Compound; System; Functional; Remark; Result
wurtzite-type AlN with scandium on 25% of the cation sites, filling adjoining basal planes sequentially; zero stress, Al₃₆Sc₁₂N₄₈ supercell, homogeneous polarization switching via the layered hexagonal phase; LDA; "the same calculation in r2SCAN+rVV10 missed its lab check; real films switch at far lower fields"; "intrinsic coercive field from the maximum slope of the switching path, forward 19.6 MV/cm; theoretical intrinsic coercivity from the steepest slope of the polarization-reversal path, backward 19.7 MV/cm"
pair of neutral H and Sc atoms in vacuum; lowest electronic state found, relative to the separated-atom limit; scalar-relativistic PBE0; not checked against measurements; "interatomic potential energy U(r) at r = 1.2 Å 0.708 eV; interatomic potential energy U(r) at r = 1.3 Å -0.503 eV; interatomic potential energy U(r) at r = 1.4 Å -1.304 eV"